## C14H24CuN2O10S4 in P-1
HSE06 hybrid DFT results
theoretical least direct gap: 4.30 eV

## tetragonal Cs$_{2}$GeI$_{2}$Br$_{4}$ in I4/mmm
HSE06 hybrid DFT results
theoretical least direct gap: 0.92 eV
theoretical band gap with spin-orbit coupling: 0.75 eV
theoretical least direct gap with spin-orbit coupling: 0.75 eV